Relaxed structures from a DFT study of Ga on In's site at the In core of the 30° Shockley partial in InP (F-43m)

They can include metastable forms and reference structures, such as a clean host or a free molecule. Learned potentials proposed many of the starting structures, and made any amorphous part.

The defect in the dipole's cell (GaIn287P288, charge +2), relaxed in r2SCAN:
576
Lattice="22.3452 -20.4671 0.9988 21.172 20.4671 -0.9253 0 0 16.707" pbc="T T T"
P 13.007 9.786 -0.4
P 27.516 9.78 -0.253
In 15.433 10.633 -0.279
In 29.919 10.622 -0.335
P 15.463 13.202 -0.261
P 17.897 6.388 -0.225
P 25.147 6.373 -0.187
In 20.314 7.227 -0.187
In 27.544 7.231 -0.242
P 20.286 9.783 -0.209
In 22.698 10.629 -0.202
P 22.7 13.185 -0.168
In 17.891 14.042 -0.182
In 25.106 14.035 -0.201
P 22.825 2.968 -0.095
In 17.973 3.836 -0.15
In 25.228 3.821 -0.107
P 17.959 16.603 -0.096
P 25.13 16.59 -0.121
In 20.387 17.47 -0.07
In 15.864 0.441 0.039
In 22.952 0.416 0.036
P 13.526 -0.481 0.142
In 20.706 -2.982 0.175
In 13.551 -3.036 0.294
In 27.981 -2.999 0.261
P 30.525 -7.239 0.403
P 32.974 -3.762 0.406
In 11.179 -6.569 0.483
In 32.945 -6.351 0.5
P 11.229 -4.054 0.494
P 8.745 -7.302 0.621
In 6.349 -3.01 0.735
In 35.409 -2.919 0.839
P 6.392 -0.447 0.867
In 4.059 0.467 0.984
P 42.933 -0.436 1.078
In 40.54 0.431 1.137
P 35.572 -0.364 1.217
P 4.406 3.001 1.239
In 6.861 3.829 1.303
P 6.922 6.386 1.421
In 35.883 3.909 1.538
P 9.976 -0.64 1.631
P 35.969 6.448 1.554
In 9.36 7.198 1.62
P 11.894 2.919 1.719
In 31.151 7.267 1.741
P 31.14 9.811 1.746
In 11.795 10.661 1.671
P 33.451 3.197 1.829
In 14.305 3.823 1.847
P 14.246 6.381 1.767
P 28.761 6.394 1.838
P 16.654 9.789 1.818
In 26.311 10.63 1.843
In 28.85 3.844 1.936
P 21.528 6.377 1.909
In 16.669 7.228 1.852
In 23.936 7.225 1.901
P 23.905 9.78 1.884
In 19.075 10.632 1.877
P 19.092 13.192 1.909
P 26.306 13.184 1.874
In 21.508 14.044 1.928
P 31.262 -0.452 2.03
P 19.191 2.976 1.96
P 26.457 2.973 1.986
In 21.602 3.823 1.981
P 21.565 16.603 2.014
In 23.978 17.468 1.992
P 24.178 -0.442 2.132
In 12.246 0.408 2.144
In 19.357 0.428 2.142
In 26.567 0.421 2.117
In 21.936 -16.616 2.237
P 16.956 -0.426 2.189
P 19.522 -17.481 2.28
P 22.004 -14.06 2.329
In 24.423 -13.212 2.338
In 21.995 -6.391 2.343
P 21.93 -3.836 2.269
In 17.106 -2.979 2.302
In 24.34 -2.994 2.283
In 33.487 0.696 2.335
In 17.204 -13.182 2.393
P 24.444 -10.653 2.372
P 17.201 -10.633 2.423
In 19.612 -9.788 2.375
In 26.865 -9.813 2.42
P 26.854 -7.251 2.391
P 19.584 -7.235 2.359
In 14.755 -6.402 2.447
P 14.712 -3.847 2.409
P 29.229 -3.845 2.374
In 31.64 -2.961 2.42
In 29.274 -6.407 2.471
In 9.964 -3.104 2.475
P 31.728 -10.691 2.566
In 12.376 -9.815 2.568
P 12.359 -7.269 2.608
P 34.164 -7.226 2.612
In 7.537 -6.442 2.714
In 36.595 -6.398 2.817
P 7.561 -3.891 2.773
In 7.821 0.426 2.801
P 36.655 -3.829 2.899
In 39.106 -3.008 2.999
P 2.966 -0.439 3.089
In 0.58 0.437 3.137
P 39.35 -0.455 3.209
In 36.968 0.392 3.292
P 8.134 2.926 3.376
P 37.099 2.967 3.551
In 10.593 3.72 3.746
P 10.585 6.305 3.73
In 34.747 7.243 3.66
Ga 32.373 3.996 3.824
P 32.345 6.362 3.8
In 13.001 7.206 3.837
P 13.007 9.782 3.776
In 29.927 10.657 3.835
In 27.553 7.243 3.929
P 27.526 9.795 3.922
In 15.432 10.632 3.896
P 15.458 13.199 3.912
P 15.531 2.97 3.973
P 30.178 3.035 3.975
In 17.956 3.819 4.031
P 17.889 6.377 3.953
P 25.154 6.38 3.988
In 20.307 7.224 3.99
P 20.286 9.783 3.968
In 22.7 10.635 3.974
P 22.714 13.195 4.008
In 17.884 14.037 3.999
In 25.124 14.053 3.975
P 22.828 2.971 4.077
In 25.226 3.826 4.056
P 17.947 16.598 4.09
P 25.188 16.614 4.055
In 20.37 17.462 4.112
P 20.592 -0.436 4.221
P 27.776 -0.425 4.229
In 15.666 0.426 4.239
In 22.984 0.421 4.214
In 30.16 0.442 4.164
P 23.127 -17.474 4.322
In 25.551 -16.614 4.333
In 18.321 -16.615 4.377
P 25.628 -14.057 4.43
In 20.804 -13.201 4.423
P 23.213 -7.237 4.438
In 18.376 -6.396 4.45
P 18.32 -3.842 4.383
P 25.576 -3.836 4.388
In 20.721 -2.989 4.353
In 27.99 -2.979 4.434
P 13.226 -0.435 4.369
P 18.393 -14.057 4.464
In 28.054 -13.214 4.501
P 20.816 -10.643 4.459
P 28.091 -10.65 4.519
In 15.992 -9.808 4.522
In 23.232 -9.796 4.456
P 15.973 -7.256 4.517
In 25.632 -6.397 4.468
In 13.478 -2.985 4.475
P 13.59 -10.68 4.618
In 30.518 -9.806 4.634
P 30.533 -7.228 4.574
P 32.987 -3.731 4.555
In 11.116 -6.356 4.669
In 32.949 -6.324 4.667
P 11.06 -3.767 4.686
P 8.736 -7.261 4.796
In 6.435 -3.004 4.904
In 35.451 -2.968 4.997
P 6.73 -0.443 4.994
In 4.284 0.426 5.13
In 33.593 0.689 5.133
P 42.886 -0.445 5.271
In 40.508 0.435 5.33
P 35.83 -0.454 5.431
P 4.441 2.98 5.406
In 6.883 3.812 5.461
In 35.93 3.921 5.631
P 6.932 6.376 5.584
P 33.509 3.178 5.742
P 35.986 6.458 5.73
In 9.364 7.199 5.788
In 11.794 10.663 5.842
P 11.843 2.885 5.926
P 14.231 6.358 5.948
In 31.152 7.268 5.879
P 31.14 9.812 5.901
In 14.275 3.793 6.035
In 28.854 3.844 6.024
P 28.763 6.395 6.01
In 16.657 7.217 6.027
P 16.648 9.78 5.994
In 26.308 10.626 6.017
P 19.196 2.978 6.133
P 26.46 2.976 6.139
P 21.528 6.378 6.083
In 23.936 7.225 6.072
P 23.903 9.779 6.06
In 19.071 10.627 6.053
P 19.093 13.188 6.085
P 26.299 13.177 6.056
In 21.509 14.044 6.101
In 21.605 3.825 6.152
P 21.57 16.604 6.185
In 23.983 17.478 6.152
P 16.974 -0.435 6.286
P 24.181 -0.438 6.325
P 31.508 -0.362 6.252
In 19.368 0.428 6.279
In 26.57 0.425 6.303
In 21.927 -16.61 6.416
P 19.513 -17.476 6.453
P 22.003 -14.054 6.505
In 24.419 -13.197 6.515
P 24.448 -10.64 6.547
P 19.587 -7.23 6.542
In 21.999 -6.388 6.523
P 14.713 -3.856 6.533
P 21.935 -3.833 6.455
P 29.266 -3.814 6.539
In 17.105 -2.986 6.457
In 24.345 -2.991 6.462
In 17.217 -13.174 6.562
P 17.207 -10.626 6.606
In 19.617 -9.783 6.552
In 26.871 -9.799 6.598
P 26.869 -7.235 6.566
In 14.76 -6.409 6.602
In 29.291 -6.384 6.64
In 31.679 -2.907 6.575
In 12.106 0.401 6.564
P 31.728 -10.691 6.739
In 12.376 -9.82 6.693
P 12.362 -7.276 6.694
P 34.162 -7.223 6.779
In 7.53 -6.455 6.905
In 9.928 -3.103 6.915
In 36.599 -6.42 7
P 7.529 -3.909 6.995
P 36.66 -3.855 7.086
In 39.102 -3.006 7.187
P 2.993 -0.427 7.186
In 7.679 0.443 7.227
In 0.598 0.438 7.27
P 39.354 -0.452 7.431
In 36.998 0.467 7.492
P 8.089 2.962 7.578
P 9.932 -0.63 7.739
P 37.09 3.015 7.709
In 34.773 7.309 7.821
In 10.561 3.74 7.942
In 32.361 3.946 7.889
P 10.575 6.319 7.909
P 32.366 6.479 7.968
In 12.997 7.211 8.013
P 13.006 9.786 7.95
In 29.919 10.623 8.005
P 15.558 2.976 8.146
P 17.895 6.39 8.128
In 27.546 7.23 8.1
P 20.284 9.784 8.145
P 27.516 9.779 8.097
In 15.434 10.627 8.077
P 15.464 13.194 8.097
P 22.826 2.971 8.249
P 30.021 3.009 8.151
In 17.97 3.838 8.202
In 25.228 3.824 8.217
P 25.147 6.376 8.163
In 20.312 7.229 8.164
In 22.697 10.63 8.151
P 22.699 13.186 8.186
In 17.891 14.038 8.177
In 25.105 14.036 8.152
P 25.13 16.591 8.234
In 30.191 0.466 8.277
P 17.961 16.602 8.269
In 20.389 17.469 8.291
P 20.55 -0.427 8.402
P 27.821 -0.44 8.391
In 15.861 0.442 8.391
In 22.955 0.419 8.392
P 23.132 -17.474 8.492
In 25.56 -16.616 8.494
In 20.709 -2.979 8.529
P 13.524 -0.481 8.494
In 18.334 -16.604 8.552
P 25.631 -14.058 8.596
P 18.398 -14.05 8.64
In 20.81 -13.197 8.601
P 20.822 -10.641 8.636
In 23.237 -9.794 8.635
P 23.221 -7.236 8.614
In 18.369 -6.381 8.627
In 25.638 -6.396 8.642
P 18.302 -3.826 8.561
P 25.586 -3.836 8.563
In 13.551 -3.036 8.646
In 28.004 -2.993 8.6
In 28.061 -13.226 8.667
P 28.091 -10.659 8.693
In 15.993 -9.78 8.698
P 15.961 -7.228 8.697
P 30.527 -7.234 8.749
P 32.969 -3.754 8.728
P 13.58 -10.612 8.793
In 30.516 -9.813 8.808
In 11.179 -6.568 8.834
In 32.945 -6.349 8.841
P 11.229 -4.054 8.845
P 8.744 -7.301 8.969
In 6.348 -3.009 9.089
In 35.418 -3.02 9.161
P 6.391 -0.446 9.223
In 4.058 0.467 9.342
P 35.722 -0.455 9.534
P 42.945 -0.438 9.452
In 40.557 0.434 9.518
P 4.404 3.001 9.595
In 6.859 3.829 9.657
In 35.985 3.938 9.823
P 6.92 6.386 9.774
In 33.555 0.678 9.928
P 35.98 6.468 9.894
P 9.976 -0.64 9.983
P 33.561 3.16 10.022
In 9.359 7.197 9.973
In 11.794 10.657 10.021
P 11.894 2.92 10.072
P 14.245 6.382 10.12
In 31.15 7.285 10.068
P 31.139 9.825 10.09
In 14.305 3.824 10.201
In 28.801 3.856 10.229
P 28.763 6.403 10.189
In 16.669 7.228 10.207
In 23.934 7.227 10.249
P 16.653 9.789 10.177
P 23.905 9.781 10.236
In 19.075 10.63 10.233
In 26.311 10.63 10.192
P 26.307 13.183 10.225
P 19.19 2.978 10.31
P 26.426 2.97 10.321
In 21.601 3.825 10.325
P 21.526 6.379 10.26
P 19.093 13.191 10.267
In 21.509 14.043 10.285
In 23.98 17.468 10.349
P 21.566 16.602 10.374
P 16.952 -0.424 10.541
P 24.194 -0.44 10.482
P 31.393 -0.433 10.45
In 12.245 0.408 10.497
In 19.351 0.43 10.492
In 26.588 0.421 10.457
P 19.517 -17.475 10.631
In 21.936 -16.614 10.592
P 21.937 -3.833 10.622
In 24.348 -2.992 10.633
P 22.006 -14.057 10.683
In 17.221 -13.171 10.737
In 24.425 -13.208 10.691
P 24.448 -10.648 10.725
In 19.619 -9.783 10.725
P 19.589 -7.23 10.711
P 26.864 -7.243 10.744
In 22.001 -6.388 10.695
P 29.253 -3.83 10.723
In 17.106 -2.977 10.654
P 17.208 -10.625 10.774
In 26.87 -9.807 10.773
In 14.756 -6.399 10.799
In 29.286 -6.401 10.82
P 14.712 -3.844 10.761
In 9.964 -3.104 10.828
In 31.682 -2.994 10.779
P 31.726 -10.692 10.919
In 12.378 -9.811 10.916
P 12.36 -7.265 10.96
P 34.161 -7.229 10.959
In 7.538 -6.443 11.064
P 7.562 -3.892 11.125
In 36.596 -6.417 11.177
In 7.824 0.426 11.154
P 36.647 -3.843 11.262
In 39.096 -3.01 11.356
P 2.969 -0.44 11.45
In 0.584 0.438 11.507
P 39.296 -0.446 11.575
In 36.941 0.483 11.651
P 8.135 2.926 11.729
P 37.097 3.024 11.909
In 34.785 7.279 12.008
In 10.594 3.72 12.1
P 10.585 6.305 12.084
P 32.367 6.469 12.148
P 13.006 9.783 12.13
In 32.331 3.944 12.158
In 13.002 7.207 12.191
In 29.926 10.661 12.184
P 15.532 2.971 12.327
P 29.995 3.004 12.335
P 17.89 6.376 12.308
P 25.149 6.383 12.338
In 20.308 7.223 12.344
In 27.546 7.248 12.278
P 20.288 9.781 12.322
P 27.525 9.798 12.274
In 15.43 10.633 12.256
In 22.702 10.633 12.329
P 15.454 13.203 12.278
In 25.127 14.051 12.329
P 22.817 2.971 12.425
In 17.959 3.819 12.385
In 25.211 3.831 12.401
P 22.717 13.192 12.362
In 17.882 14.039 12.354
P 17.939 16.603 12.446
P 25.192 16.612 12.409
In 30.141 0.469 12.513
In 20.366 17.463 12.468
P 27.786 -0.452 12.573
P 20.587 -0.436 12.567
In 15.665 0.427 12.593
In 22.976 0.421 12.553
P 23.121 -17.472 12.681
In 18.348 -16.601 12.737
In 25.548 -16.614 12.689
P 18.322 -3.838 12.735
P 25.575 -3.842 12.741
In 20.723 -2.988 12.704
P 13.226 -0.434 12.722
P 25.626 -14.058 12.785
P 18.392 -14.047 12.819
In 20.807 -13.196 12.777
P 20.817 -10.64 12.813
In 23.233 -9.796 12.81
P 23.213 -7.238 12.791
In 18.381 -6.391 12.802
In 25.632 -6.402 12.821
In 13.479 -2.984 12.828
In 27.993 -3.006 12.787
In 28.052 -13.217 12.854
P 28.087 -10.653 12.873
In 16.005 -9.792 12.875
P 15.977 -7.244 12.87
P 30.525 -7.236 12.931
P 32.971 -3.767 12.929
P 13.603 -10.653 12.97
In 30.515 -9.814 12.988
In 11.117 -6.355 13.022
In 32.947 -6.363 13.027
P 11.061 -3.766 13.04
P 8.737 -7.257 13.147
In 6.438 -3.006 13.257
P 6.736 -0.445 13.348
In 35.419 -3.006 13.352
In 4.292 0.425 13.485
P 42.858 -0.441 13.627
P 35.692 -0.437 13.719
In 40.476 0.44 13.693
P 4.443 2.979 13.759
In 6.884 3.812 13.814
P 6.932 6.375 13.938
In 35.976 3.933 14.037
P 35.976 6.465 14.093
In 9.364 7.198 14.142
In 33.535 0.681 14.248
In 31.141 7.292 14.247
In 11.795 10.658 14.2
P 11.845 2.885 14.28
P 33.551 3.165 14.272
P 14.232 6.359 14.302
P 16.649 9.78 14.35
P 31.135 9.83 14.258
In 14.277 3.793 14.389
In 28.783 3.861 14.427
P 21.529 6.376 14.437
P 28.755 6.406 14.362
In 16.658 7.216 14.382
In 23.937 7.223 14.429
P 23.905 9.777 14.414
In 19.072 10.626 14.406
In 26.31 10.625 14.372
P 19.094 13.188 14.436
P 26.301 13.176 14.41
P 19.199 2.977 14.488
P 26.411 2.969 14.497
In 21.609 3.823 14.51
In 21.511 14.043 14.454
P 21.572 16.603 14.535
In 23.985 17.477 14.504
P 16.974 -0.435 14.639
P 31.362 -0.447 14.633
In 19.368 0.427 14.63
In 26.543 0.419 14.636
P 24.159 -0.447 14.661
P 19.499 -17.474 14.824
In 21.921 -16.611 14.777
P 21.929 -3.838 14.807
In 17.105 -2.986 14.81
In 24.339 -2.998 14.814
P 21.997 -14.056 14.861
In 17.216 -13.173 14.924
In 24.415 -13.201 14.871
P 24.443 -10.644 14.902
In 19.616 -9.786 14.908
P 19.584 -7.233 14.896
P 26.859 -7.245 14.922
In 21.996 -6.393 14.877
P 14.713 -3.855 14.887
P 29.244 -3.835 14.907
In 12.107 0.401 14.919
P 17.204 -10.626 14.961
In 26.866 -9.807 14.954
P 12.362 -7.274 15.048
In 14.761 -6.407 14.956
In 29.282 -6.405 15.003
In 31.672 -3.004 14.978
P 31.728 -10.692 15.094
In 12.377 -9.818 15.051
P 34.161 -7.229 15.143
In 7.532 -6.458 15.262
P 7.532 -3.911 15.35
In 9.93 -3.104 15.27
In 36.59 -6.398 15.361
P 36.632 -3.823 15.46
In 39.083 -3.003 15.539
P 2.992 -0.427 15.534
In 0.597 0.437 15.615
In 7.684 0.443 15.58
P 39.266 -0.441 15.769
In 36.897 0.471 15.896
P 8.091 2.962 15.931
P 9.935 -0.631 16.094
P 37.068 3.017 16.124
In 34.765 7.304 16.199
In 10.563 3.74 16.296
P 10.576 6.32 16.263
P 32.352 6.488 16.323
In 32.321 3.96 16.412
In 12.998 7.211 16.368
P 15.56 2.975 16.5
P 29.984 3.002 16.506
P 27.739 -0.454 16.729
In 30.094 0.462 16.678
P 23.134 -17.476 16.844
In 25.562 -16.617 16.846
P 20.548 -0.43 16.754
In 18.317 -16.607 16.931
P 25.63 -14.06 16.95
P 18.3 -3.829 16.915
P 25.568 -3.847 16.917
P 18.389 -14.053 17.001
In 20.802 -13.201 16.959
In 28.06 -13.229 17.021
P 28.089 -10.662 17.048
P 20.815 -10.646 16.992
In 23.231 -9.8 16.99
P 23.211 -7.244 16.969
In 18.367 -6.384 16.982
In 25.628 -6.405 16.999
In 15.99 -9.783 17.055
P 15.959 -7.231 17.052
P 13.577 -10.615 17.15
In 30.515 -9.817 17.164
